Simulation summary

Task: estimate the PBEsol+DMFT result for Ba2NiCuAs2 (P-6m2).
Answer: highest long-lived on-site d-electron moment in the paramagnetic (PM) phase 0.214 μ_B, largest instantaneous d-electron local moment 0.960 μ_B and quasiparticle mass enhancement 1.469